First-principles data

orthorhombic Ge2O3(SO4) in Pmn2_1; r²SCAN+rVV10; valence band DOS mass 21 m_0; NV (300 K) 2.5e+21 cm⁻³; VB1–VB2 splitting 0.00 eV
triclinic MgMn4Ta4Nb4O24 in P1; r²SCAN+U; dE_g/dP -12.2 meV/GPa; calculated band gap volume deformation potential 1.69 eV; calculated change in the smallest direct energy gap per unit volumetric strain 1.45 eV; normalized volume derivative of the magnetic moment, (V/M)(dM/dV) 0.06; bulk modulus B 138 GPa
tetragonal La2SbO in P4/nmm; r²SCAN+rVV10; plasma frequency 3.25 eV; Fermi velocity vF (rms) 4.35 ×10⁵ m/s; ρλ 22.1 ×10⁻¹⁶ Ω m²; plasma frequency along the direction where it is lowest 1.34 eV; maximum plasma frequency 3.86 eV; ρ0λ along the best axis 15.8 ×10⁻¹⁶ Ω m²
rhombohedral NaLi3MnN3 in R-3; r2SCAN; ρλ product along the least favorable axis 121 ×10⁻¹⁶ Ω m²; transport spin polarisation 100 %
rhombohedral CrHfN2 in R-3m; r2SCAN; Cr atomic magnetic moment μ(Cr) 2.08 μ_B; Hf atomic magnetic moment μ(Hf) -0.12 μ_B
rhombohedral Ta6C3N in R3; r2SCAN; mean Bader charge on tantalum atoms 1.33 e; mean Bader charge on carbon atoms -2.04 e; mean Bader charge on nitrogen atoms -1.84 e
Ta3Au in P4/mmm; r2SCAN; Fermi-level DOS including spin-orbit effects 0.83 per eV per atom
orthorhombic La6In5Bi in Immm; r2SCAN; reflectance at 450 nm 52 %; reflectance at 550 nm 58 %; reflectance at 633 nm 61 %; reflectance at 650 nm 60 %